r2SCAN+rVV10 predicts that MgLa2Rh4Si3 in P-4m2 has a density of states within about 0.4 eV of the Fermi level of 0.562 states/eV per atom. DFT (PBEsol) gives the (010) surface plane of calcium manganese fluoride (CaMnF6) in C2/m (d_slab = 14.3 Å) a surface energy of 0.55 J/m². r2SCAN+D3(BJ) predicts that Li substituting for Si in CuSiO3 in Pmma (25% Li) (remark: not the ground state; doubtful: the moment doesn't fit the electron count, so bands are partly filled on this k-mesh) has a net spin moment of the cell of 3.914 μB and a largest spin moment on one atom of 0.546 μB. DFT (PBEsol) gives the point defect Mn_Sc^{0} in intermetallic Sc2MnPt9 in P4/mmm (24-atom supercell, referenced to the pure elements) a formation energy of 3.11 eV. DFT (PBEsol) gives the point defect Pt_Au in strontium calcium gold silicide (SrCaAuSi3) in Fmmm (substitution level 1/4) a density of states within about 0.4 eV of the Fermi level of 0.281 states/eV per atom. DFT (r2SCAN) predicts that the (11-20) surface plane of barium magnesium bismuth hydride (BaMgBiH) in P3m1 (d_slab = 7.2 Å) has a surface energy of 0.61 J/m². DFT (r2SCAN) gives intermetallic Mg5PdAg4 in P4/mmm a formation energy of -0.31 eV per atom. r2SCAN+D3(BJ)+SOC gives a 2D form of Hf3SnSe6Te2 in Cm (1-layer) (remark: doubtful: it includes the strain energy of another functional's geometry) a formation energy of -1.04 eV per atom.